Computed values

Task: estimate the r2SCAN meta-GGA result for LiAu2Sn [P63/mmc, no. 194].
Answer: net magnetic moment 0.00 μB per atom

Q: What does r²SCAN+rVV10 give for AuNbI6 [Cc, no. 9]?
A: The net magnetic moment is 0.00 μB per atom.

Q: What does r2SCAN meta-GGA give for TiTaNb [Pnma]?
A: The net magnetic moment is 0.00 μB per atom.

Q: What does r2SCAN meta-GGA give for Pd2ZnAl2 [P-3m1, no. 164]?
A: The net magnetic moment is 0.00 μB per atom.

Task: estimate the r2SCAN meta-GGA result for CsSrTaO4 [P212121].
Answer: net magnetic moment 0.00 μB per atom

Q: What does DFT (PBE) give for Ni3Be4B3 [P63mc]?
A: The net magnetic moment is 0.00 μB per atom.

Task: estimate the r2SCAN meta-GGA result for NbMnB [P-62m].
Answer: net magnetic moment 0.00 μB per atom

Task: estimate the r2SCAN meta-GGA result for CaRhF6 [R-3, no. 148] (remark: the magnetic order is undecided).
Answer: net magnetic moment 0.12 μB per atom

Q: What does r²SCAN+rVV10 give for HfMoI7 [C2/m, no. 12]?
A: The net magnetic moment is 0.00 μB per atom.

Q: What does r²SCAN+U give for NiO [R-3m]?
A: The net magnetic moment is 0.00 μB per atom.

Task: estimate the r2SCAN meta-GGA result for Li2IrSb [P4/nmm, no. 129].
Answer: net magnetic moment 0.00 μB per atom

Q: What does DFT (PBE) give for AgCl3 [P-421m, no. 113]?
A: The net magnetic moment is 0.00 μB per atom.